DFT results

When HfO2:(In,Ta) in the polar Pca2₁ phase, on 6.25% and 6.25% of cation sites respectively (σ = 0, single SQS configuration, Hf28In2Ta2O64) is calculated with hybrid DFT (HSE06) (remark: not checked against measurements), the bulk modulus K (VRH) is 210 GPa and the Hill average of the shear modulus, μ_H is 114 GPa.

We ran r2SCAN+rVV10 on tetragonal (P42/nmc) Hf0.5Zr0.5O2 with Sn on 18.8% of the cation sites (stress-free, one quasi-random Hf13Zr13Sn6O64 cell) (remark: not checked against measurements) and found that its bulk modulus K (VRH) is 152 GPa and its Hill average of the shear modulus, μ_H is 48 GPa.

We ran DFT (LDA) on HfO2:(Ca,Nb) in the polar Pca2₁ phase, on 3.12% and 6.25% of cation sites respectively (σ = 0, single SQS configuration, Hf29Nb2CaO64) (remark: not checked against measurements) and found that its bulk modulus K (VRH) is 231 GPa and its Hill average of the shear modulus, μ_H is 117 GPa.

We ran r2SCAN+rVV10 on chromium-doped HfO2, monoclinic P21/c polymorph, 18.8% cation-site substitution, 4.69% of O sites vacant as compensation (σ = 0, single SQS configuration, Hf26Cr6O61) (remark: not checked against measurements) and found that its bulk modulus K (VRH) is 188 GPa and its Hill average of the shear modulus, μ_H is 90 GPa.

When Si-doped polar orthorhombic (Pca2_1) HfO2 with Si on 6.25% of the cation sites and uncompensated vacancies on 3.12% of the O sites (σ = 0, single SQS configuration, Hf30Si2O62) is calculated with DFT (LDA) (remark: not checked against measurements), the bulk modulus K (VRH) is 228 GPa and the Hill average of the shear modulus, μ_H is 106 GPa.

We ran DFT (r2SCAN) on Ho-doped polar orthorhombic Hf0.5Zr0.5O2 (Pca2₁) with Ho on 6.25% of cation sites and charge-compensating vacancies on 1.56% of O sites (σ = 0, single SQS configuration, Hf15Zr15Ho2O63) (remark: not checked against measurements) and found that its bulk modulus K (VRH) is 208 GPa and its Hill average of the shear modulus, μ_H is 103 GPa.

When Sc-doped polar orthorhombic Hf0.25Zr0.75O2 (Pca2₁) with Sc on 6.25% of cation sites and charge-compensating vacancies on 1.56% of O sites (σ = 0, single SQS configuration, Zr23Hf7Sc2O63) is calculated with DFT-PBEsol (remark: not checked against measurements), the bulk modulus K (VRH) is 208 GPa and the Hill average of the shear modulus, μ_H is 99 GPa.

We ran hybrid DFT (HSE06) on ZrO2:(Sr,Ta) in the polar Pca2₁ phase, on 3.12% and 6.25% of cation sites respectively (σ = 0, single SQS configuration, Zr29Ta2SrO64) (remark: not checked against measurements) and found that its bulk modulus K (VRH) is 198 GPa and its Hill average of the shear modulus, μ_H is 104 GPa.